DFT results

Compound; Symmetry; System; Functional; Remark; Surface energy γ [J/m²]
Ir6Ta7(10-11); R-3m; 13.4 Å thick layer; hybrid DFT (HSE06); doubtful: it includes the strain energy of another functional's geometry; 3.04
IrRhZnSi; F-43m; (110) surface, 4.2 Å film; r²SCAN+D3(BJ)+SOC; -; 2.01
zinc diphosphide(100); Pna21; 4.6 Å thick layer; DFT (PBEsol); -; 0.61
PtSrZn(11-20); P-6m2; 10.8 Å thick layer; hybrid DFT (HSE06); doubtful: it includes the strain energy of another functional's geometry; 0.84
Cu2Sb3(10-11); R-3c; 5.6 Å thick layer; hybrid DFT (HSE06); doubtful: it includes the strain energy of another functional's geometry; 0.32
In3Sc2(100); P4/m; 17.7 Å thick layer; DFT (PBEsol); -; 1.15
Cd5HgTe6(100); C2; 20.7 Å thick layer; r²SCAN+D3(BJ); doubtful: it includes the strain energy of another functional's geometry; 0.40
AgCo3Cu3(11-20); R3m; 5.1 Å thick layer; DFT (PBEsol); -; 1.93
CuRuZn2(110); Fm-3m; 6.2 Å thick layer; DFT (r2SCAN); -; 1.72
Ag7Al(100); I4/mmm; 6.1 Å thick layer; DFT (PBEsol); -; 1.16
Fe5Zn(010); Cmmm; 11.8 Å thick layer; MACE-MPA-0 (machine-learned potential); -; 2.47
GaNbZr(100); I4/mmm; 5.7 Å thick layer; hybrid DFT (HSE06); doubtful: it includes the strain energy of another functional's geometry; 2.34
monoclinic Co2NiSe4(001); -; 15.8 Å thick layer; TM; doubtful: it includes the strain energy of another functional's geometry; 1.41
AuPd3Sn6(11-20); R-3m; 6.6 Å thick layer; PET-OMAD-S (machine-learned potential); -; 0.77
SrTl3(111); Pm-3m; 14.1 Å thick layer; r²SCAN+SOC; -; 0.41
Au5Cu(10-10); P-62m; 17.0 Å thick layer; EAM (force field); -; 1.24